Calculated properties

| Formula | Space group | System | Method | Atomic volume [Å³/atom] |
|---|---|---|---|---|
| Ca2Pt2Al | Immm, orthorhombic | [001] axis strained uniaxially by +0.75% | DFT-PBEsol | 21.0 |